Relaxed structures from a DFT study of interstitial Cl at the 90° Shockley partial in Si (Fd-3m)

They can include metastable forms and reference structures, such as a clean host or a free molecule. Learned potentials proposed many of the starting structures, and made any amorphous part.

The defect in the dipole's cell (ClSi576, charge -1), relaxed in r2SCAN:
577
Lattice="18.8433 -18.9121 -0.0004 21.0148 18.9121 -0.0003 0 0 15.3992" pbc="T T T"
Si 16.536 -15.359 0.044
Si 16.448 -12.995 0.019
Si 23.083 -12.999 0.04
Si 18.665 -12.21 0.024
Si 25.255 -12.168 0.041
Si 11.931 -9.851 0.01
Si 25.216 -9.838 0
Si 7.476 -6.659 0.038
Si 9.705 -5.789 0.034
Si 35.322 2.768 0.033
Si 32.953 6.664 0.013
Si 26.257 9.053 0
Si 28.497 9.853 0.017
Si 15.148 12.193 0.038
Si 21.752 12.211 0.028
Si 17.323 13.022 0.024
Si 23.969 12.995 0.036
Si 21.014 -16.155 0.078
Si 9.696 -3.373 0.058
Si 5.068 -2.75 0.091
Si 37.848 -0.39 0.091
Si 35.527 0.398 0.071
Si 8.653 2.898 0.125
Si 4.345 3.563 0.089
Si 17.211 15.38 0.05
Si 23.872 15.355 0.071
Si 19.395 16.172 0.062
Si 31.715 -2.945 0.206
Si 4.753 -0.393 0.242
Si 2.501 0.403 0.161
Si 9.101 0.62 0.522
Si 31.104 -0.876 1.137
Si 11.364 0.632 1.424
Si 28.839 -0.719 1.694
Si 15.74 -0.394 1.706
Si 13.145 -3.473 1.823
Si 15.443 -2.74 1.828
Si 22.398 -0.39 1.807
Si 17.998 0.398 1.783
Si 24.66 0.394 1.782
Si 18.285 2.747 1.833
Si 24.981 2.741 1.847
Si 11.78 2.914 1.788
Si 27.292 3.466 1.844
Si 13.993 3.6 1.813
Si 13.085 -13.023 1.947
Si 15.314 -12.216 1.941
Si 21.932 -9.861 1.922
Si 15.29 -9.843 1.914
Si 28.516 -9.802 1.887
Si 17.521 -9.058 1.912
Si 24.125 -9.063 1.922
Si 10.814 -9.029 1.938
Si 30.724 -6.794 1.9
Si 17.551 -6.695 1.879
Si 24.128 -6.727 1.894
Si 10.825 -6.624 1.946
Si 26.327 -5.979 1.885
Si 13.082 -5.854 1.872
Si 19.782 -5.904 1.882
Si 26.337 -3.657 1.87
Si 19.886 -3.544 1.851
Si 28.533 -3.007 1.879
Si 22.119 -2.741 1.857
Si 20.522 3.551 1.851
Si 27.348 5.848 1.886
Si 14.055 5.939 1.858
Si 20.632 5.91 1.879
Si 29.613 6.601 1.921
Si 16.259 6.713 1.874
Si 22.867 6.698 1.889
Si 9.688 6.796 1.872
Si 29.615 9.015 1.935
Si 16.276 9.059 1.912
Si 22.899 9.061 1.918
Si 11.9 9.805 1.891
Si 25.132 9.844 1.927
Si 18.473 9.864 1.913
Si 18.431 12.22 1.942
Si 17.686 -16.146 1.974
Si 19.886 -15.358 1.988
Si 19.781 -13.003 1.954
Si 21.978 -12.212 1.958
Si 32.912 -6.007 2
Si 6.319 -5.888 1.966
Si 6.247 -3.516 2.002
Si 34.963 -2.761 2.004
Si 8.467 -2.65 2.017
Si 1.391 -0.401 2.049
Si 38.979 0.402 2.007
Si 31.949 2.636 1.989
Si 5.448 2.767 2.023
Si 34.17 3.514 1.973
Si 7.574 3.66 2.038
Si 7.511 5.99 1.972
Si 25.107 12.215 1.956
Si 20.631 13.009 1.951
Si 20.524 15.366 1.98
Si 22.725 16.152 1.994
Si 32.844 -3.686 2.091
Si 34.585 -0.415 2.115
Si 5.826 0.422 2.185
Si 8.1 -0.311 2.38
Si 32.344 0.337 2.619
Si 12.373 -0.303 3.42
Si 27.982 0.297 3.646
Si 14.663 0.408 3.601
Si 12.021 -2.645 3.737
Si 19.08 -0.398 3.715
Si 25.704 -0.407 3.71
Si 21.339 0.406 3.738
Si 14.998 2.751 3.729
Si 10.779 3.76 3.739
Si 18.636 -9.843 3.842
Si 20.849 -9.052 3.843
Si 27.42 -9.054 3.816
Si 14.166 -9.049 3.835
Si 14.194 -6.668 3.802
Si 20.874 -6.694 3.813
Si 27.417 -6.735 3.814
Si 29.639 -6.059 3.823
Si 16.447 -5.902 3.798
Si 23.086 -5.894 3.816
Si 29.626 -3.757 3.813
Si 16.545 -3.538 3.76
Si 23.176 -3.537 3.792
Si 25.393 -2.755 3.792
Si 18.804 -2.749 3.772
Si 28.395 2.647 3.779
Si 21.614 2.758 3.771
Si 17.218 3.546 3.757
Si 23.881 3.539 3.779
Si 17.323 5.903 3.795
Si 23.977 5.903 3.808
Si 10.783 6.065 3.785
Si 13 6.745 3.789
Si 19.538 6.705 3.804
Si 26.236 6.663 3.817
Si 26.258 9.047 3.846
Si 13 9.065 3.818
Si 19.568 9.064 3.834
Si 21.785 9.853 3.843
Si 21.014 -16.153 3.918
Si 16.565 -15.348 3.899
Si 16.46 -12.989 3.87
Si 23.087 -12.994 3.888
Si 18.674 -12.203 3.874
Si 25.259 -12.161 3.891
Si 11.928 -9.852 3.862
Si 25.224 -9.829 3.852
Si 7.475 -6.661 3.882
Si 9.704 -5.789 3.882
Si 9.695 -3.374 3.906
Si 5.067 -2.748 3.934
Si 35.37 2.76 3.898
Si 30.737 3.367 3.891
Si 4.346 3.566 3.934
Si 30.719 5.786 3.874
Si 32.949 6.661 3.871
Si 15.201 9.828 3.854
Si 28.497 9.851 3.858
Si 15.172 12.157 3.912
Si 21.75 12.213 3.871
Si 17.341 13.002 3.881
Si 23.967 12.998 3.881
Si 17.24 15.355 3.915
Si 23.87 15.358 3.913
Si 19.42 16.161 3.917
Si 31.758 -2.882 4.023
Si 37.971 -0.389 3.966
Si 2.491 0.402 3.975
Si 35.722 0.405 3.981
Si 8.655 2.898 3.975
Si 4.747 -0.392 4.07
Si 9.102 0.62 4.372
Si 31.355 -0.609 4.579
Si 11.364 0.631 5.275
Si 29.086 -0.605 5.474
Si 15.737 -0.393 5.551
Si 17.995 0.4 5.623
Si 11.78 2.912 5.638
Si 28.522 -9.794 5.738
Si 17.555 -6.689 5.729
Si 24.163 -6.692 5.744
Si 13.081 -5.852 5.721
Si 19.786 -5.899 5.732
Si 26.368 -5.92 5.735
Si 26.425 -3.583 5.719
Si 13.143 -3.471 5.671
Si 19.889 -3.54 5.703
Si 28.641 -2.893 5.718
Si 15.441 -2.739 5.676
Si 22.122 -2.736 5.713
Si 22.413 -0.387 5.668
Si 24.681 0.395 5.664
Si 18.284 2.75 5.679
Si 24.979 2.744 5.707
Si 27.285 3.466 5.72
Si 13.993 3.599 5.663
Si 20.522 3.552 5.694
Si 14.056 5.936 5.707
Si 20.631 5.912 5.724
Si 27.343 5.851 5.744
Si 16.262 6.704 5.73
Si 22.866 6.699 5.733
Si 9.69 6.802 5.723
Si 11.904 9.818 5.745
Si 17.719 -16.137 5.826
Si 19.911 -15.344 5.838
Si 13.102 -13.012 5.797
Si 19.798 -12.989 5.803
Si 15.327 -12.205 5.791
Si 21.993 -12.195 5.807
Si 15.296 -9.835 5.764
Si 21.95 -9.841 5.772
Si 17.526 -9.052 5.762
Si 10.813 -9.023 5.788
Si 24.145 -9.035 5.772
Si 30.736 -6.776 5.759
Si 10.824 -6.619 5.796
Si 32.92 -5.977 5.837
Si 6.316 -5.884 5.809
Si 6.245 -3.513 5.847
Si 34.998 -2.757 5.85
Si 31.988 2.642 5.846
Si 34.198 3.529 5.816
Si 7.513 5.993 5.822
Si 29.597 6.637 5.783
Si 16.284 9.046 5.774
Si 29.608 9.039 5.787
Si 22.897 9.063 5.763
Si 25.13 9.844 5.771
Si 18.479 9.855 5.767
Si 18.444 12.209 5.8
Si 25.105 12.216 5.801
Si 20.643 13.001 5.805
Si 20.54 15.356 5.835
Si 22.739 16.15 5.846
Si 32.864 -3.647 5.917
Si 8.466 -2.649 5.864
Si 1.459 -0.397 5.902
Si 34.699 -0.399 5.944
Si 39.086 0.42 5.862
Si 5.447 2.769 5.869
Si 7.574 3.662 5.886
Si 5.816 0.421 6.025
Si 8.092 -0.311 6.223
Si 32.463 0.336 6.352
Si 12.374 -0.302 7.271
Si 28.159 0.264 7.549
Si 14.666 0.408 7.452
Si 16.447 -5.898 7.647
Si 16.542 -3.536 7.608
Si 23.203 -3.524 7.636
Si 18.799 -2.748 7.618
Si 25.425 -2.729 7.637
Si 12.021 -2.643 7.588
Si 19.064 -0.396 7.556
Si 25.808 -0.391 7.56
Si 21.313 0.411 7.575
Si 28.415 2.636 7.637
Si 14.999 2.752 7.58
Si 21.604 2.762 7.618
Si 17.221 3.543 7.61
Si 23.867 3.547 7.627
Si 10.776 3.759 7.588
Si 10.784 6.063 7.634
Si 13.002 6.741 7.637
Si 16.589 -15.333 7.745
Si 16.477 -12.975 7.718
Si 23.094 -12.986 7.738
Si 18.688 -12.191 7.722
Si 25.265 -12.151 7.74
Si 11.933 -9.842 7.71
Si 18.646 -9.833 7.69
Si 25.234 -9.816 7.701
Si 14.17 -9.041 7.684
Si 20.858 -9.042 7.691
Si 27.43 -9.033 7.665
Si 14.194 -6.662 7.65
Si 20.885 -6.684 7.66
Si 27.435 -6.709 7.663
Si 7.469 -6.645 7.731
Si 29.651 -6.007 7.672
Si 23.099 -5.881 7.663
Si 9.702 -5.783 7.731
Si 29.663 -3.692 7.672
Si 35.4 2.775 7.738
Si 30.741 3.404 7.705
Si 30.724 5.814 7.709
Si 17.326 5.9 7.651
Si 23.969 5.911 7.657
Si 19.542 6.7 7.656
Si 26.224 6.674 7.666
Si 32.96 6.673 7.717
Si 13.005 9.061 7.664
Si 19.572 9.058 7.688
Si 26.253 9.057 7.695
Si 15.2 9.842 7.702
Si 21.789 9.848 7.695
Si 28.487 9.873 7.706
Si 21.757 12.208 7.726
Si 17.348 13.002 7.73
Si 23.972 12.995 7.733
Si 21.028 -16.147 7.771
Si 9.693 -3.369 7.756
Si 31.803 -2.829 7.847
Si 5.072 -2.75 7.787
Si 38.061 -0.385 7.79
Si 2.523 0.409 7.84
Si 35.854 0.435 7.772
Si 8.65 2.897 7.824
Si 4.357 3.573 7.785
Si 15.17 12.176 7.756
Si 17.251 15.353 7.767
Si 23.877 15.355 7.766
Si 19.433 16.159 7.765
Si 4.765 -0.391 7.929
Si 9.091 0.618 8.222
Si 31.47 -0.541 8.363
Si 11.358 0.63 9.125
Si 15.74 -0.393 9.403
Si 13.144 -3.469 9.522
Si 19.89 -3.537 9.545
Si 15.442 -2.738 9.527
Si 22.122 -2.734 9.549
Si 29.246 -0.561 9.515
Si 22.391 -0.384 9.49
Si 17.999 0.398 9.477
Si 24.645 0.4 9.456
Si 18.285 2.747 9.532
Si 24.969 2.745 9.546
Si 11.778 2.911 9.488
Si 13.993 3.598 9.513
Si 20.522 3.551 9.548
Si 13.124 -12.987 9.641
Si 15.344 -12.185 9.637
Si 15.305 -9.821 9.612
Si 21.954 -9.836 9.62
Si 28.524 -9.794 9.583
Si 10.813 -9.016 9.634
Si 17.533 -9.043 9.61
Si 24.149 -9.028 9.62
Si 30.742 -6.777 9.594
Si 17.558 -6.683 9.576
Si 24.17 -6.682 9.591
Si 10.824 -6.614 9.644
Si 19.788 -5.895 9.578
Si 26.375 -5.9 9.582
Si 13.082 -5.849 9.571
Si 26.448 -3.556 9.566
Si 28.666 -2.85 9.59
Si 32.002 2.744 9.624
Si 27.27 3.475 9.551
Si 14.056 5.937 9.557
Si 20.632 5.911 9.579
Si 27.337 5.86 9.585
Si 16.259 6.713 9.581
Si 22.866 6.699 9.588
Si 29.584 6.667 9.607
Si 9.691 6.802 9.569
Si 16.278 9.06 9.625
Si 22.898 9.062 9.619
Si 29.602 9.059 9.626
Si 11.908 9.818 9.584
Si 25.131 9.845 9.627
Si 18.479 9.854 9.618
Si 17.731 -16.133 9.673
Si 19.92 -15.34 9.688
Si 19.802 -12.985 9.653
Si 21.997 -12.191 9.657
Si 32.921 -5.954 9.686
Si 6.317 -5.885 9.667
Si 6.245 -3.513 9.704
Si 35 -2.738 9.687
Si 8.465 -2.648 9.719
Si 34.858 -0.362 9.703
Si 39.106 0.424 9.72
Si 5.445 2.769 9.725
Si 34.225 3.563 9.653
Si 7.573 3.661 9.737
Si 7.513 5.993 9.671
Si 18.443 12.206 9.65
Si 25.106 12.217 9.657
Si 20.643 13 9.656
Si 20.545 15.355 9.686
Si 22.742 16.15 9.697
Si 32.853 -3.62 9.76
Si 1.47 -0.396 9.757
Si 5.813 0.421 9.891
Si 8.091 -0.311 10.083
Si 32.699 0.509 10.053
Si 12.373 -0.303 11.121
Si 27.897 0.309 11.294
Si 14.665 0.408 11.302
Si 12.022 -2.644 11.439
Si 19.076 -0.397 11.41
Si 25.643 -0.389 11.396
Si 21.331 0.408 11.427
Si 14.998 2.751 11.43
Si 10.778 3.761 11.438
Si 18.643 -9.835 11.539
Si 25.219 -9.834 11.549
Si 27.414 -9.061 11.51
Si 14.172 -9.038 11.532
Si 20.854 -9.047 11.54
Si 14.196 -6.66 11.5
Si 20.877 -6.69 11.507
Si 27.406 -6.746 11.504
Si 29.626 -6.088 11.515
Si 16.449 -5.897 11.496
Si 23.087 -5.89 11.509
Si 29.622 -3.798 11.503
Si 16.545 -3.535 11.458
Si 23.182 -3.535 11.479
Si 18.804 -2.748 11.466
Si 25.395 -2.743 11.478
Si 28.37 2.655 11.481
Si 21.608 2.759 11.471
Si 17.22 3.543 11.459
Si 23.872 3.542 11.479
Si 30.693 3.472 11.47
Si 17.325 5.901 11.499
Si 23.974 5.906 11.509
Si 30.703 5.857 11.526
Si 10.784 6.066 11.482
Si 13.002 6.747 11.486
Si 19.54 6.702 11.508
Si 26.23 6.67 11.519
Si 13.002 9.068 11.512
Si 19.57 9.061 11.541
Si 26.256 9.052 11.548
Si 21.787 9.851 11.548
Si 21.014 -16.153 11.629
Si 16.593 -15.335 11.587
Si 16.476 -12.976 11.566
Si 23.085 -12.996 11.59
Si 18.686 -12.193 11.572
Si 25.256 -12.164 11.59
Si 11.932 -9.836 11.556
Si 7.473 -6.654 11.587
Si 9.704 -5.787 11.584
Si 9.694 -3.371 11.608
Si 5.069 -2.748 11.643
Si 38.077 -0.388 11.647
Si 35.88 0.427 11.637
Si 35.408 2.772 11.576
Si 4.346 3.565 11.639
Si 32.956 6.682 11.555
Si 15.193 9.859 11.556
Si 28.493 9.86 11.565
Si 15.157 12.2 11.612
Si 21.753 12.211 11.58
Si 17.342 13.005 11.577
Si 23.969 12.998 11.587
Si 17.246 15.354 11.6
Si 23.872 15.358 11.623
Si 19.431 16.158 11.614
Si 31.711 -2.841 11.658
Si 2.493 0.402 11.716
Si 8.653 2.898 11.675
Si 30.833 -0.667 11.751
Si 4.748 -0.392 11.794
Si 9.097 0.62 12.074
Si 32.615 0.565 12.467
Si 11.363 0.631 12.976
Si 28.886 -0.686 13.152
Si 15.741 -0.394 13.252
Si 18.001 0.397 13.326
Si 24.626 0.402 13.349
Si 32.011 2.76 13.288
Si 11.78 2.913 13.338
Si 28.519 -9.797 13.433
Si 17.556 -6.686 13.427
Si 24.133 -6.722 13.439
Si 26.331 -5.967 13.428
Si 13.082 -5.852 13.422
Si 19.786 -5.899 13.429
Si 26.367 -3.642 13.409
Si 13.146 -3.472 13.372
Si 19.887 -3.54 13.398
Si 28.565 -2.97 13.394
Si 15.444 -2.739 13.377
Si 22.118 -2.738 13.401
Si 22.379 -0.386 13.367
Si 34.62 -0.395 13.419
Si 18.285 2.747 13.381
Si 24.967 2.745 13.407
Si 20.522 3.55 13.398
Si 27.274 3.478 13.413
Si 13.993 3.6 13.362
Si 14.055 5.939 13.405
Si 20.632 5.91 13.429
Si 27.341 5.858 13.444
Si 16.259 6.711 13.427
Si 22.867 6.698 13.438
Si 9.69 6.8 13.419
Si 11.905 9.811 13.441
Si 17.699 -16.142 13.534
Si 19.896 -15.353 13.546
Si 13.112 -12.976 13.485
Si 19.786 -12.998 13.506
Si 15.336 -12.188 13.483
Si 21.982 -12.208 13.509
Si 21.935 -9.857 13.471
Si 15.302 -9.823 13.46
Si 24.127 -9.059 13.47
Si 10.815 -9.025 13.488
Si 17.531 -9.046 13.46
Si 30.73 -6.787 13.45
Si 10.826 -6.621 13.496
Si 6.318 -5.888 13.519
Si 32.887 -5.912 13.534
Si 34.968 -2.74 13.505
Si 34.223 3.579 13.469
Si 7.511 5.991 13.521
Si 29.6 6.63 13.48
Si 29.61 9.033 13.489
Si 16.277 9.057 13.468
Si 22.899 9.061 13.468
Si 25.132 9.844 13.477
Si 18.474 9.861 13.469
Si 18.434 12.217 13.502
Si 25.107 12.215 13.507
Si 20.636 13.005 13.51
Si 20.53 15.36 13.542
Si 32.805 -3.555 13.594
Si 6.246 -3.515 13.555
Si 8.467 -2.649 13.569
Si 1.423 -0.4 13.64
Si 39.032 0.411 13.617
Si 5.445 2.767 13.575
Si 7.573 3.66 13.587
Si 22.73 16.151 13.555
Si 5.817 0.421 13.741
Si 8.094 -0.311 13.931
Cl 31.352 0.426 14.943
Si 12.377 -0.303 14.971
Si 28.011 0.271 15.141
Si 25.722 -0.418 15.243
Si 14.669 0.408 15.152
Si 16.448 -5.901 15.347
Si 16.544 -3.539 15.309
Si 23.171 -3.542 15.332
Si 18.803 -2.751 15.319
Si 25.389 -2.767 15.327
Si 12.024 -2.645 15.288
Si 19.065 -0.398 15.266
Si 21.313 0.409 15.289
Si 28.42 2.629 15.312
Si 14.999 2.752 15.28
Si 21.605 2.759 15.324
Si 30.784 3.32 15.339
Si 17.221 3.543 15.308
Si 23.869 3.545 15.332
Si 10.778 3.761 15.288
Si 17.325 5.9 15.346
Si 10.783 6.065 15.333
Si 13.001 6.742 15.337
Si 18.631 -9.848 15.391
Si 20.844 -9.058 15.392
Si 27.412 -9.067 15.363
Si 14.169 -9.047 15.384
Si 27.398 -6.753 15.357
Si 14.195 -6.667 15.351
Si 20.869 -6.698 15.36
Si 29.616 -6.075 15.366
Si 23.08 -5.9 15.361
Si 29.577 -3.777 15.356
Si 30.737 5.76 15.392
Si 23.973 5.908 15.361
Si 19.54 6.702 15.356
Si 26.23 6.673 15.37
Si 13 9.061 15.364
Si 19.569 9.061 15.388
Si 15.19 9.854 15.393
Si 21.786 9.85 15.396
